Simulation summary

Sc5Ga2Sb (Cmcm) by r2SCAN+rVV10 => principal EFG component V$_{zz}$ at Sb 10.42 10²¹ V/m², EFG asymmetry parameter η at Sb 0.12, max ν$_{NQR}$(¹²¹Sb) 40.9 MHz